| Formula | System | Functional | Remark | Transition level above valence band of amorphous In2O3 (+6/0) [eV] |
|---|---|---|---|---|
| nitrogen on the oxygen site with added hydrogen near the interface of a-HfO₂ on a-In₂O₃ | 2.3 Å into the amorphous In2O3 from interface 1 | r2SCAN | one site in one model; the glass itself may hold the carrier; the passivant doesn't stay bonded at the defect; includes a wider rearrangement of the stack; its depth differs with its charge; the same calculation in HSE06 missed its lab check | 1.03 |